Computed values

When NaMn2O4 [Imma] is calculated with r2SCAN+U (remark: the magnetic order is undecided), the net magnetization is 1.0 μ_B/atom.

When VFe2O5 [Cmc21] is calculated with r2SCAN+U, the net magnetization is 0.0 μ_B/atom.

We ran r2SCANh on CaGa6N6 [P-3m1] and found that its net magnetization is 0.0 μ_B/atom.

We ran PBE on PbSc3O [Pm-3m] and found that its net magnetization is 0.0 μ_B/atom.

We ran r2SCAN on Li5O2F [P3m1] and found that its net magnetization is 0.0 μ_B/atom.

When SnLi2S3 [C2/c] is calculated with r2SCAN, the net magnetization is 0.0 μ_B/atom.

We ran r2SCAN on Ag3Zr4 [I4/mmm] and found that its net magnetization is 0.0 μ_B/atom.

When Li7AsTe2 [Cmcm] is calculated with r2SCAN+rVV10, the net magnetization is 0.0 μ_B/atom.

We ran HSE06 on RbLaSe2 [R-3m] and found that its net magnetization is 0.0 μ_B/atom.

We ran r2SCAN on NiNaRb2O3 [Amm2] and found that its net magnetization is 0.0 μ_B/atom.

When Ta4HfB4C [Immm] is calculated with PBE, the net magnetization is 0.0 μ_B/atom.

When Ir2SrB2 [Fddd] is calculated with r2SCAN, the net magnetization is 0.0 μ_B/atom.